{"formula": "the aqueous cleavage of the Ga-Sb bond of GaCl2(H2O)-SbH2 (a cluster model of GaSb) by HCl", "case": "3 further explicit waters, etchant at 1 mol/L, its parts already together, a path on which the metal first binds the new group", "xc": "PBE0-D3(BJ)/SMD//B3LYP-D4", "remark": "this method missed its lab check; the metal has fewer neighbors than in many solids, so may react far more easily than its film; the metal may hold too few waters; ωB97M-V's barriers on metals are below measured ones", "Gibbs energy of activation at 25 °C taken as the largest increase from the reactants or any preceding minimum [kJ/mol]": 69.1, "log₁₀(k_TST/s⁻¹) per bond (25 °C, [preassociated etchant] = 1 M)": 0.7}
{"formula": "surface-hydroxylated (0001) α-Al2O3 (areal density of bridging OH = 15.3 nm⁻²)", "case": "surface O atom (bonded to 2 Al, and to Si of the adsorbate; accepting an H bond from O; 0.1 Å above the adsorbate-free surface's top heavy atom) beside the adsorbed product of the step O-H* + SiH(NMe2)3 → O-SiH(NMe2)2* + HNMe2, at a coverage of 0.73/nm²", "xc": "r2SCAN on r2SCAN+rVV10 geometries", "remark": "the product may have lower forms", "net Bader charge of the oxygen atom in the ground state [e]": -1.64, "Bader charge of O with the core hole (hole charge included) [e]": -0.94}
{"formula": "amorphous Si3N4, surface groups: 4.3 NH2/nm² + 4.3 NH/nm²", "case": "reaction N-H* + MoO2Cl2 → N-MoO2Cl* + HCl at a full inhibitor layer of 1,2-ethanedithiol (bound by ethanedithiol + NH2* → C2H5S2* + NH3; 3.4 per nm²), slab cell with a surface area of 1.16 nm²", "xc": "HSE06-D3(BJ)//r2SCAN+rVV10", "remark": "not checked against measurements; its edge-sharing tetrahedra may be unusually reactive; one patch of a glass that a learned potential made; the reference layer relaxed to a lower form; the slab has a lower form", "ETS relative to the separated reactants [eV]": 0.54, "activation barrier relative to the adsorbed state [eV]": 1.29, "final-state energy with products adsorbed, relative to reactants at infinite separation [eV]": 0.19, "reaction energy to the fully separated products, referenced to the separated reactants [eV]": 0.20}
{"formula": "monoclinic HfO2", "sg": "P21/c", "case": "Al on Hf's site next to N on O's site, charge +3, spin 1/2, on the O site with 3 Hf at a mean 2.08 Å, about C1 symmetry, nucleus: O with 1 N at 1.35 Å and 2 Hf at 2.16 to 2.29 Å, 1.35 Å from the atom with the most spin", "xc": "DFT-HSE06", "¹⁷O Fermi contact term [MHz]": -11.1, "axial component of the ¹⁷O hyperfine tensor, (A∥ − A_iso)/2 [MHz]": -20.6, "¹⁷O quadrupolar coupling constant CQ [MHz]": -12.8, "asymmetry parameter of the electric-field-gradient (EFG) tensor": 0.57, "site spin magnetisation (Voronoi-cell integration) [electrons]": 0.108, "s contribution to the site's PAW-sphere spin magnetisation [electrons]": 0.002}
{"formula": "short-circuited Nb(110)/HfO2(001)/Nb(110) capacitor with a polar Pca2_1 film", "case": "body-centred cubic Nb strained onto a film of 8 cation planes, atomically abrupt contacts, single-domain state, zero of polarisation at cubic fluorite", "xc": "RPBE on r2SCAN+rVV10 geometries", "remark": "the same calculation in HSE06 missed its lab check", "Schottky barrier for electrons ΦBn (P away from the contact) [eV]": 1.41, "electron barrier height for polarization directed toward the interface [eV]": 1.64, "hole Schottky barrier height with polarization pointing away from the interface [eV]": 3.19, "φBp at the interface where P points from the film into the electrode [eV]": 2.95}
{"formula": "O_Rh defect 4.3 Å below the Rh(111) surface", "case": "relaxed O position: off-site", "xc": "BEEF-vdW on rescaled rev-vdW-DF2 geometries", "remark": "the same calculation in rev-vdW-DF2 missed its lab check on pure metals", "O_Rh defect formation energy with chemical potentials from gas-phase H2O minus H2 for O and the elemental solid for Rh [eV]": 3.67}
{"formula": "gaseous WClBr", "case": "name: bromochlorotungsten", "xc": "r2SCAN-D4//ωB97X-D3(BJ)", "remark": "not checked against measurements; a ground state's spin is unsure", "vertical ionization energy [eV]": 8.05, "adiabatic ionization energy (AIE) [eV]": 7.83, "EA_v [eV]": 1.49}
{"formula": "4H-silicon carbide", "case": "sulfur-for-carbon substitution, 4H phase, 1×10²⁰ cm⁻³ neutral defects on C h sites", "xc": "PBEsol (partly with r2SCAN force constants) + T-matrix and Boltzmann transport", "remark": "the same calculation in r2SCAN missed its lab check; from a small supercell, whose images affect the defect strongly", "average phonon-defect relaxation rate 1/τ at 2 THz, force-constant change only [ns⁻¹]": 0.16, "average phonon-defect relaxation rate 1/τ at 3 THz, force-constant change only [ns⁻¹]": 0.99, "average phonon-defect relaxation rate 1/τ at 4 THz, force-constant change only [ns⁻¹]": 4.1, "average phonon-defect relaxation rate 1/τ at 6 THz, force-constant change only [ns⁻¹]": 70, "average phonon-defect relaxation rate 1/τ at 8 THz, force-constant change only [ns⁻¹]": 110, "average phonon-defect relaxation rate 1/τ at 12 THz, force-constant change only [ns⁻¹]": 95}